We ran r2SCAN+rVV10 on Si2Cl6 adsorbed on bare Ru(0001) (coverage 0.99 per nm², intact) (remark: at best metastable, as a reacted form is lower in r2SCAN+rVV10) and found that its shortest Cl-Ru bond length between adsorbate and surface is 2.61 angstrom, its maximum change in Si–Si bond length upon adsorption is 0.044 angstrom and its largest change in d(Si–Cl) from the free to the adsorbed molecule is 0.037 angstrom.